DFT results

At the DFT-PBE level, InGa2Al2Sb5 (Cm) shows a crystallographic density Dx of 4.866 g/cm3, an avg. NN distance rNN of 2.708 Å, a lattice constant a of 23.16 Å, a cell length b of 4.460 Å, a length of lattice vector c of 6.296 Å and a conventional-cell β of 105.8 degrees.